Computed values

Calculations on SrLaO4 in C2/m with r²SCAN yield a θD from the mean sound velocity of 320.0 K.

With HSE, we obtain for the (010) surface plane of BaN6 in P21/m (film thickness 10.8 Å) a calculated energy band gap of 4.99 eV.

Calculations on LuSc3C2F4 in Cm with r²SCAN (remark: doubtful: it relaxed to a cell whose proportions differ from the given one's by over 8%) yield a formation energy of -2.72 eV per atom.

Calculations on a neutral Al_Ir center in Zr3Ir2RhAl3 in P31m (27-atom simulation cell, with respect to the elemental phases) with r2SCAN+SOC (remark: doubtful: it includes the strain energy of another functional's geometry) yield a formation energy E_f of 1.45 eV.

Calculations on Zr3Co2Cu3 in P-62m with GGA-PBEsol (remark: without LO-TO splitting) yield a highest optical phonon frequency at Γ of 228 cm-1.

Calculations on a neutral Ge_Au center (site 4 of 7) in Au14CuGe in Amm2 (32-atom simulation cell, with respect to the elemental phases) with r²SCAN yield a formation energy E_f of 0.47 eV.

With r²SCAN, we obtain for the (10-10) surface plane of K2AgVCl6 in P-3m1 (film thickness 11.9 Å) an average nearest-neighbor distance of 2.588 angstrom, a slab thickness between the outermost nuclei of 9.962 angstrom and a min. internuclear distance of 2.385 angstrom.

With vdW-DF3-opt2, we obtain for MgPd3Au12 in P4/mmm a density of states within about 0.4 eV of the Fermi energy of 0.332 states/eV per atom.

Calculations on W substituting for Ge in Hf3Ge2 in P4/mbm (1 in 12) with GGA-PBEsol yield a density of states within about 0.4 eV of the Fermi energy of 0.648 states/eV per atom.

Calculations on a neutral V_Ir center in IrRh in R-3m (Rh-rich limit, 32-atom supercell) with r2SCAN+D3(BJ)-ATM (remark: doubtful) yield a formation energy E_f of 1.77 eV.

Calculations on a neutral O_i center in Ba3FeBi2O9 in P-3m1 (simulation box of 30 atoms) with HSE yield a density of states within about 0.4 eV of the Fermi energy of 0.062 states/eV per atom, an electron spin polarization in an energy window around EF of -30.01 %, a total spin magnetic moment of the cell of 9.068 Bohr magnetons and a maximum atom-resolved spin moment of 4.037 Bohr magnetons.

Calculations on a freestanding sheet of Sn2GeS2Se4 in C2/m (N = 2 layers) with HISS yield an ionization potential (IP) of 6.75 eV.

With HSE, we obtain for PbSe in P63/mmc (remark: doubtful: it includes the strain energy of another functional's geometry) a formation energy of -0.56 eV per atom. In experiments on PbSe (Fm-3m), the formation enthalpy is -0.516 eV/atom (298.15 K, recalculated from 473-573 K data, electrochemical cell).

Calculations on the (110) surface plane of In2GeS in I-42d (film thickness 6.3 Å) with r²SCAN yield an ionization potential (IP) of 4.87 eV.

With mBEEF, we obtain for the (10-11) surface of La2PtAl6Si4 in R-3m (3.6 Å film) (remark: doubtful) a density of states within about 0.2 eV of the Fermi energy of 0.533 states/eV per atom.

With GGA-PBEsol, we obtain for TaNb2Ge2 in P4/mbm a volume per atom of 16.3 Å3/atom.

Calculations on the (001) surface plane of LiO in Pnma (film thickness 9.2 Å) with GGA-PBEsol yield a conduction band minimum below the vacuum level of 2.33 eV.

With r²SCAN, we obtain for an Au_Ni center (site 3 of 4) in Ni5Sb2 in P-1 (1/20 substitution) (remark: doubtful: the cells may differ in a second way, such as a distortion that only some of them made, so their differences needn't come from the stated change) a density of states within about 0.4 eV of the Fermi energy of 0.711 states/eV per atom.

With HSEsol, we obtain for a neutral Ni_Mg center in Mg4RhNi in I422 (simulation box of 24 atoms) a density of states within about 0.4 eV of the Fermi energy of 0.374 states/eV per atom.

With HSE03, we obtain for a (001) surface slab of CaRuO3 (≈8 Å thick, O → Se substitution at the outermost O sites) a calculated energy band gap of 0.00 eV.

Calculations on ordered AgTe0.5S0.5 in P1 with GGA-PBEsol yield a lattice parameter a of 5.878 angstrom, a unit-cell edge length b of 6.091 angstrom and a unit cell dimension c of 6.153 angstrom.

With OFR2, we obtain for Pt substituting for Cu in Ti3Cu2Al in P4/mmm (1 in 8) a density of states within about 0.4 eV of the Fermi energy of 1.052 states/eV per atom.

With HISS, we obtain for a (001) film of Ta4NbC5 (about 9 Å thick) a calculated energy band gap of 0.00 eV.

Calculations on a Be_Ir center in rutile IrO2 (1/8 substitution) with MS2 yield a density of states within about 0.4 eV of the Fermi energy of 0.433 states/eV per atom.